First-principles data

the gas-phase reaction TaCl4I → TaCl4 + I was studied in PBE0-D3(BJ), where its initial-state Ta-I bond length for the ligand that is lost equals 2.639 Å, its total bond order to the leaving ligand (Wiberg-Mayer analysis) equals 1.15, its compliance-based force constant of the bond that breaks equals 153 N/m, its Bader charge of the leaving ligand in the reactant equals -0.36 e and its electronic dissociation energy with fragments kept at their geometries in the reactant equals 326 kJ mol⁻¹.